1. TiSi₂O₆ in non-crystalline form, reaction Si-O + H2O → Si-OH + H-O of one molecule with one Si-O bond, at one 1.61 Å bond picked as typical, with the attacked Si bonded to 4 O, and the leaving O to 2 Si at an angle of 155° to the bond: transition-state theory on r²SCAN+rVV10 (remark: not checked against measurements; a learned potential made the glass; other bonds change too; includes the molecule's move from another atom, where it may react more easily; no tunnelling or back reaction) decadic logarithm of the kinetic prefactor in s⁻¹ with the zero-point vibrational term at 25 °C 13.8, decadic logarithm of the kinetic prefactor in s⁻¹ with the zero-point vibrational term at 400 °C 12.8, decadic logarithm of the kinetic prefactor in s⁻¹ with the zero-point vibrational term at 900 °C 12.5
2. GeSe in non-crystalline form, reaction Ge-Ge + HF → Ge-F + H-Ge of one molecule with one Ge-Ge bond, at one 2.5 Å bond picked as typical, with the attacked Ge bonded to 2 Se and 2 Ge, and the leaving Ge to 2 Se and 2 Ge at angles of 92°, 99° and 144° to the bond: r²SCAN on r²SCAN+rVV10 geometries (remark: not checked against measurements; a learned potential made the glass) encounter complex energy relative to the infinitely separated molecule and glass -0.35 eV
3. Ge(001)-(2×1):Cl, reaction PH3(g) + Cl* → PH2* + HCl(g) (exchange with a surface group; the two bonds swap partners) at a surface Sn atom next to Ge, 2.56 nm² cell: ωB97M-V//r²SCAN+rVV10 (remark: not checked against measurements) energy barrier measured from the adsorbed state 0.83 eV, saddle-point energy relative to the separated reactants 0.61 eV, energy barrier of the reverse surface reaction, from adsorbed products 0.60 eV, overall activation energy, largest rise from any state to a later one, with desorption included 0.83 eV
4. BN (F-43m, No. 216), Bᵢ, net spin 1 μB at charge +2 and 0 μB at charge +1: HSE06 + one-dimensional multiphonon theory (remark: one charge is never the lowest (negative U); one vibration describes it poorly; such values missed their lab check badly, and real capture can be far faster) hole trapping cross-section at 300 K, direct multiphonon mechanism, trap charge +1 before capture 2e-17 cm², hole trapping cross-section at 150 K, direct multiphonon mechanism, trap charge +1 before capture 2.5e-18 cm², hole trapping cross-section at 450 K, direct multiphonon mechanism, trap charge +1 before capture 5.2e-17 cm², direct multiphonon rate coefficient for hole capture at T = 300 K into the defect with initial charge q = +1 2.4e-10 cm³/s, activation energy of the hole capture cross section near 300 K for charge state +1 0.07 eV
5. CH3C(CH2)CH3 adsorbed on Al/Cu-terminated θ-CuAl2(101): RPBE//rev-vdW-DF2 (remark: the same calculation in rev-vdW-DF2 missed its lab check) adsorption energy E_ads (negative = bound) 0.16 eV, formation energy with CH₄(g) and H₂(g) as reference states 3.83 eV
6. α-Al2O3 (R-3c), Y on Al's site next to a vacancy of O, net spin 0 μB at charge 0 and 1 μB at charge -1: DD-r²SCAN + one-dimensional multiphonon theory with HSE06 coupling (remark: such values missed their lab check badly, and real capture can be far faster) electron capture cross section by direct multiphonon emission at 300 K for the defect in charge state 0 1.5e-17 cm²
7. amorphous In-Zn-O with In:Zn = 1:2, O atom (bonded to 1 In and 3 Zn; 3.79 Å from the defect) at interstitial H (charge +1; as a hydroxyl; nearest metals Zn at 2.3 Å, Zn at 2.5 Å, Zn at 2.5 Å, In at 2.6 Å and Zn at 2.7 Å): r2SCAN (remark: not checked against measurements; a learned potential made the glass; without the cell's charged background, about 0.2 eV higher per unit of positive charge; with the core hole its sign may differ) initial-state contribution to the O 1s binding energy shift from the average over O atoms in the defect-free film -0.10 eV, initial-state O 1s core-level binding energy shift relative to the same atom in the defect-free structure 0.15 eV
8. β-Si₃N₄(0001) with a density of 6.0 nm⁻² Cl and 6.0 nm⁻² NH, recoil ejection of SiCl from the surface, kick along the outward normal to the group SiCl as a whole, which has 3 Si-N bonds to the surface and whose Si lies 1.80 Å below the highest atom, 1.50 nm² cell at 0 K: HSE06 on r²SCAN geometries (remark: not checked against measurements) unrelaxed binding energy of SiCl (cost of removal as a neutral unit, all atoms fixed) 12.82 eV
9. zinc-blende GaP (F-43m, No. 216), Mg_Ga–O_P pair, charge -1, spin 1/2, about Cs symmetry, nucleus: Ga with 4 P at 2.36 to 2.37 Å, 3.9 Å from the atom with the most spin: PBEsol on HSE06 geometries (remark: the isotropic part lacks core polarization) isotropic hyperfine parameter a(⁶⁹Ga) 86.3 MHz, axial hyperfine coupling constant b of ⁶⁹Ga (with A∥ = a + 2b) 3.94 MHz
10. gaseous Ge(NH2)(dmamp), name: amido(1-dimethylamino-2-methyl-2-propoxo)germanium: B2GP-PLYP-D3(BJ)//ωB97X-D3(BJ) (remark: not checked against measurements) VIE 7.54 eV, adiabatic ionization energy 6.99 eV
11. ordered Mg₀.₁₂₅Zn₀.₈₇₅Se (F-43m, No. 216), Ru_Zn, an ordered alloy, on the 4b site with 4 Se neighbours at a mean 2.47 Å, in the growth that favours it most, with chemical potentials relative to the elements of 0 eV for Ru and -0.92 eV for Zn: r²SCAN with HSE06 band edges (remark: not checked against measurements) ΔEf(q = +2) with the Fermi energy at the VBM 0.72 eV, ΔEf(q = +1) with the Fermi energy at the VBM 1.32 eV, ΔEf(q = 0) with the Fermi energy at the VBM 2.39 eV, ΔEf(q = -1) with the Fermi energy at the VBM 4.25 eV, ΔHf (EF = E_VBM + Eg/2) 2.39 eV
12. MFM capacitor at 0 V (ferroelectric: tetragonal P4mm BaTiO₃ (001), both electrodes: Pt (001)), 17 cation planes thick, ending in BaO, fcc Pt strained to fit the film, abrupt single-domain model, with Ca in place of all the outermost cations at its top interface, polarized away from the top interface, reached by spontaneous reversal from the opposite polarity: LDA on r²SCAN+rVV10 geometries (remark: the same calculation in HSE06 missed its lab check) Schottky barrier for electrons ΦBn (P away from the contact) 0.73 eV, electron SBH at the interface on the head side of the polarization vector 0.87 eV, Φp (P pointing away from the interface) 1.06 eV, φBp at the interface where P points from the film into the electrode 0.92 eV